Calculated properties

omega-phase titanium was studied in DFT (r2SCAN), where its ⟨v_F⟩ equals 2.153 10⁵ m/s.
Within HISS, monoclinic Cu2Ba3P4 (C2/m) (lattice parameters set to Ba3Ag2P4 values) is found to have a theoretical energy gap of 0.0 eV.